{"formula": "EtCp adsorbed on Ni(111)", "xc": "rev-vdW-DF2", "shortest bond from adsorbate C to surface Ni [Å]": 2.00, "longest C-C bond length within the adsorbate [Å]": 1.54}
{"formula": "CF adsorbed on bare NiAl(110)", "case": "coverage 1.08 per nm², intact", "xc": "rev-vdW-DF2", "remark": "at best metastable, as a reacted form is lower in r2SCAN+rVV10", "shortest bond from adsorbate C to surface Ni [Å]": 1.92}